First-principles data

β-Si3N4(0001) with mixed NH2 (6.0 per nm²) and NH (6.0 per nm²) termination, reaction N-Hf(C5H5)(NMe2)2* + NH3 + NH3 → N-Hf(C5H5)(NH2)(NMe2)* + HNMe2 + NH3 (co-reactant's ligand exchange; following N-H* + HfCp(NMe2)3 → N-Hf(C5H5)(NMe2)2* + HNMe2; the grafted Hf is bonded to one NH of the surface), 1.50 nm² slab cell by RPBE//r²SCAN+rVV10 (remark: r2SCAN+rVV10 missed its lab check on barriers) -> energy barrier measured from the adsorbed state 1.24 eV, saddle-point energy relative to the separated reactants 1.18 eV, Eb,rev referenced to the adsorbed products 0.59 eV
non-crystalline HfSiO4, reaction Si-O + H2O → Si-OH + H-O of one molecule with one Si-O bond, averaged over 3 representative bonds by PBE0-D3(BJ) on r²SCAN+rVV10 geometries (remark: barely checked against measurements; a learned potential made the glass; probably about 0.2 eV too low, to judge by coupled cluster on molecules; the search is unsure in glasses with a metal; at some sites the attacked bond doesn't fully break; at some sites it includes the molecule's move from another atom, where it may react more easily) -> activation barrier ΔE‡ referenced to the molecule's most stable precursor state at the bond 1.89 eV
α-cristobalite SiO2(101) with single silanols (one OH per surface Si) at 4.9 per nm², reaction O-Zr(C5H5)(NMe2)2* + H2O + H2O → O-Zr(C5H5)(NMe2)(OH)* + HNMe2 + H2O (co-reactant's ligand exchange; following O-H* + ZrCp(NMe2)3 → O-Zr(C5H5)(NMe2)2* + HNMe2; the grafted Zr is bonded to one O of the surface), 1.63 nm² slab cell by ωB97M-V//r²SCAN+rVV10 (remark: r2SCAN+rVV10 missed its lab check on barriers; a higher saddle may lie on the way) -> energy barrier measured from the adsorbed state 0.67 eV, saddle-point energy relative to the separated reactants -0.54 eV, Eb,rev referenced to the adsorbed products 0.99 eV, effective energy barrier including the desorption step (largest climb from any state to any later state) 1.04 eV
slab of Si(110) whose top-layer atoms are each capped with one H, etch step (*Si)(*SiH)SiF2 + HF(g) + H2O(g) → (*SiH)SiF3 + *SiH + H2O(g) (HF breaking the Si-Si back bond, with H2O as the proton's relay; once the site has reacted with 1 HF), periodic slab with a lateral area of 1.25 nm² by r²SCAN+rVV10 (remark: this method missed its lab check on barriers) -> activation energy Ea with respect to the adsorbed reactant state 0.76 eV, relative TS energy (separated reactants = 0) -0.15 eV, reverse activation barrier with respect to the adsorbed final state 1.88 eV, overall Ea (max. rise from any state to a later one, incl. desorption) 0.76 eV
2×1-reconstructed clean Si(001), reaction SiH3Cl(g) → SiH2Cl* + H* (dissociative adsorption; SiH2Cl goes to the Ge atom and H to the Si atom) at neighbouring atoms of two dimers in one row (bare Si and bare Ge), 2.36 nm² slab cell by rev-vdW-DF2//r²SCAN+rVV10 (remark: r2SCAN+rVV10 missed its lab check on barriers; a state with two lone dangling bonds may have a lower, spin-polarized form) -> energy barrier measured from the adsorbed state 0.50 eV, saddle-point energy relative to the separated reactants 0.03 eV, backward reaction barrier 1.42 eV, overall energy barrier (largest rise from any state to a later one) 0.50 eV
hydrogen-passivated silicon (001) 2×1 surface with one buried C atom just under the reaction site, reaction Si2H6(g) + H* → SiH3* + SiH4(g) (exchange with a surface group; the molecule's Si atom gives one of its own H atoms to the leaving group, and takes the surface's) at a surface Si atom, 2.36 nm² slab cell by ωB97M-V//r²SCAN+rVV10 with a CCSD(T) cluster correction (remark: not checked against measurements) -> energy barrier measured from the adsorbed state 2.10 eV, saddle-point energy relative to the separated reactants 1.67 eV, Eb,rev referenced to the adsorbed products 2.10 eV, effective energy barrier including the desorption step (largest climb from any state to any later state) 2.10 eV
bare W(110), reaction EtOH → C2H5O* + H* (by C-H scission; EtOH = ethanol), 1.13 nm² cell by r²SCAN+rVV10 (remark: this method missed its lab check on barriers) -> reaction barrier from the adsorbed state 0.66 eV, ETS − E(separated reactants) -0.48 eV
otherwise clean Ge(001)-2×1, reaction H* + Cl* → HCl(g) (recombinative desorption) at the two atoms of one dimer (Ge-H and Sn-Cl), 2.56 nm² cell by HSE06-D3(BJ)//r²SCAN+rVV10 (remark: r2SCAN+rVV10 missed its lab check on barriers; the reference surface relaxed to a lower form) -> activation energy barrier (Ea) 1.61 eV, Eb,rev referenced to the adsorbed products 0.13 eV, effective energy barrier including the desorption step (largest climb from any state to any later state) 1.72 eV